Simulation summary

a strontium/InAlP₂(001) Schottky contact was studied in r2SCAN with HSE06 band edges (remark: this method failed a lab check: a barrier's change between two contacts on one III–V crystal; this method failed a lab check: a barrier's change between two nitrides or other such compounds on Si or Ge), where its electron barrier equals 0.76 eV. Within r2SCAN+SOC, Sr₄AlRuO₈ (space group Cmmm, no. 65) is found to have an orbital moments (spins along b, Ru) of -0.015 μB and an orbital moments (spins along a, Ru) of -0.013 μB. MnFe₄IrSi₂ (space group P-4m2, no. 115) was studied in r2SCAN+SOC, where its orbital moments (spins along c, Mn) equals 0.008 μB, its orbital moments (spins along c, Ir) equals -0.008 μB, its orbital moments (spins along a, Mn) equals 0.014 μB and its orbital moments (spins along a, Ir) equals -0.008 μB. When K (Im-3m) is measured, the shear modulus is 1.3 GPa (bcc), the Young's modulus is 3.53 GPa (bcc, 90 K), the Poisson's ratio is 0.35 (bcc), the C11 is 3.7 GPa (cubic, single crystal, 295 K) and the C12 is 3.153 GPa (single crystal). Within revTPSS, body-centered cubic potassium is found to have an isotropic shear modulus of 1.29 GPa, an isotropic Young's modulus of 3.43 GPa, an isotropic Poisson's ratio of 0.331, an elastic constant C11 of 3.9 GPa, an elastic constant C12 of 3.1 GPa and an elastic constant C13 of 3.1 GPa. Ca₂AgBiS₄ (space group Fmm2, no. 42) was studied in GW (G0W0@r2SCAN), where its theoretical band gap equals 1.54 eV. Rb₃Ir₂H₉ (space group P6₃/mmc, no. 194) was studied in r2SCAN, where its field gradient Vzz (Ir) equals -21.4 ×10²¹ V/m², its field gradient's asymmetry (Ir) equals 0.00, its quadrupole coupling size (Ir) equals 422 MHz and its highest NQR line (Ir) equals 211 MHz. Within r2SCAN with HSE06 band edges, the point defect Ni(Y) in zircon-type yttrium phosphate (at the chemical potential limit most favorable to the defect) is found to have a formation energy with Fermi level in mid gap of 0.21 eV. Within HSE06, LiTi₂Br₈ (space group C2/m, no. 12) is found to have a sizes of the largest moments within atomic spheres (Ti) of 0.83 μB. Within r2SCAN+SOC, electrons as charge carriers in BaCuAs (space group P6₃/mmc, no. 194) (remark: The undoped crystal's own electrons and holes change the coefficient by 10 μV/K or more up to 10²⁰ per cm³ at 300 K, up to 10²⁰ at 600 K and up to 10²¹ at 900 K, and the second set's often at heavier doping and lower temperature too. Those values, of which some even have their sign reversed, hang on the overlap, and on giving electrons and holes the same relaxation time. r2SCAN can close a real gap. HSE06 gives these bands a gap of 0.10 eV) is found to have a Seebeck coefficient at 600 K (doping 1e+18 per cm³) of 4 μV/K. Sr₃Ta₂O₈ (space group C2/c, no. 15) was studied in r2SCAN, where its electron polaron mass equals 9.9 m_e. Within r2SCAN, the Al(Ge)–In(Ge) center in alpha-germanium is found to have a binding energy (positive if they attract) (Al_Ge(-1) + In_Ge(-1) → Al_Ge–In_Ge(-2)) of -0.70 eV. Within r2SCAN+SOC, Pd₆AgAu (space group P4/mmm, no. 123) is found to have a magnetic anisotropy constant of 0.050 MJ/m³ and a magnetic anisotropy energy of 0.0064 meV per magnetic atom. Within r2SCAN+rVV10 with HSE06 band edges, the lead selenide (110)/indium tantalate (110) heterojunction (remark: this method missed its lab check) is found to have a conduction offset (film less substrate) of -1.83 eV. Within r2SCAN, Ba5SrAg4 (space group C2/m) is found to have a field gradient Vzz (Sr) of 4.49 ×10²¹ V/m², a field gradient's asymmetry (Sr) of 0.41, a quadrupole coupling size (Sr) of 33.1 MHz and a highest NQR line (Sr) of 5.45 MHz. Within r2SCAN, CuAuAl2Se4 (space group I-42m) is found to have a quadrupole coupling size (Au) of 72.8 MHz and a highest NQR line (Au) of 36.4 MHz. Within HSE06, Hf on Al's site next to Hf on Al's site in rhombohedral LaAlO3 (space group R-3c) is found to have a net spin moment (charge +2) of 0 μB.